{"formula": "Ba3Zn2As2O2", "sg": "R-3m", "xc": "G0W0 from r²SCAN (with r²SCAN's spin-orbit coupling added)", "computed lowest direct energy gap at the G0W0 level including spin–orbit interaction [eV]": 1.54, "computed G0W0+SOC direct–fundamental gap difference [eV]": 0.01}
{"formula": "PTeO4F", "sg": "Ima2", "xc": "G0W0 from r²SCAN (with r²SCAN's spin-orbit coupling added)", "computed lowest direct energy gap at the G0W0 level including spin–orbit interaction [eV]": 6.35, "computed G0W0+SOC direct–fundamental gap difference [eV]": 0.03}
{"formula": "BiSI", "sg": "Pmmn", "xc": "G0W0 from r²SCAN (with r²SCAN's spin-orbit coupling added)", "computed lowest direct energy gap at the G0W0 level including spin–orbit interaction [eV]": 1.74, "computed G0W0+SOC direct–fundamental gap difference [eV]": 0.08}
{"formula": "RhLiNa2H6", "sg": "No. 164", "xc": "G0W0 from r²SCAN (with r²SCAN's spin-orbit coupling added)", "computed lowest direct energy gap at the G0W0 level including spin–orbit interaction [eV]": 5.23, "computed G0W0+SOC direct–fundamental gap difference [eV]": 0.04}
{"formula": "YSb2O4I", "sg": "No. 123", "xc": "G0W0 from r²SCAN (with r²SCAN's spin-orbit coupling added)", "computed lowest direct energy gap at the G0W0 level including spin–orbit interaction [eV]": 2.14, "computed G0W0+SOC direct–fundamental gap difference [eV]": 0.43}
{"formula": "Ba2PdH6", "sg": "C2/m", "xc": "G0W0 from r²SCAN (with r²SCAN's spin-orbit coupling added)", "computed lowest direct energy gap at the G0W0 level including spin–orbit interaction [eV]": 3.86, "computed G0W0+SOC direct–fundamental gap difference [eV]": 0.33}
{"formula": "BiAgCs2", "sg": "No. 63", "xc": "G0W0 from r²SCAN (with r²SCAN's spin-orbit coupling added)", "computed lowest direct energy gap at the G0W0 level including spin–orbit interaction [eV]": 1.76, "computed G0W0+SOC direct–fundamental gap difference [eV]": 0.19}
{"formula": "InLiBr4", "sg": "No. 82", "xc": "G0W0 from r²SCAN (with r²SCAN's spin-orbit coupling added)", "computed lowest direct energy gap at the G0W0 level including spin–orbit interaction [eV]": 5.32, "computed G0W0+SOC direct–fundamental gap difference [eV]": 0.00}